Simulation summary

ZnS2C2O6F6 (space group R-3)
functional: DFT (LDA)
calculated band gap: 5.8 eV

RaTe (space group Fm-3m)
functional: hybrid DFT (HSE06)
calculated band gap: 2.6 eV

Ag1 Ca1 O2 (space group P4/mmm, #123), at the lattice parameters of SrAgO2
functional: OFR2
calculated band gap: 0.0 eV

I1 Na1 Sr1 Te1 (space group R3m, #160), at the lattice parameters of NaCaTeI
functional: hybrid DFT (HSE06)
calculated band gap: 3.2 eV

Ir1 Ni1 Pb4 (space group P4/mmm, #123)
functional: HISS
calculated band gap: 0.0 eV

Hf2 O8 Si1 Ti1 (space group Cmm2, #35)
functional: r2SCAN50
calculated band gap: 7.3 eV

K1 Rh1 Se2 (space group R-3m, #166), at the lattice parameters of RbRhSe2
functional: evGW0@r2SCAN
calculated band gap: 1.5 eV

Mo1 P3 Ta1 Ti1 (space group R3, #146)
functional: r2SCAN+SOC
calculated band gap: 0.0 eV

P2 S2 Se1 (space group Immm, #71)
functional: hybrid DFT (HSE06)
calculated band gap: 0.0 eV

Si1 Ti3 Zn2 (space group P4/mmm, #123), at the lattice parameters of Ti3Zn2Ga
functional: SOGGA
calculated band gap: 0.0 eV

ordered PbGe0.25Sn0.75 (space group Cmm2, #35)
functional: r2SCAN+SOC
calculated band gap: 0.0 eV

Ge1 Na2 Pb1 Se1 Te3 (space group Cm, #8)
functional: hybrid DFT (HSE06)
calculated band gap: 1.4 eV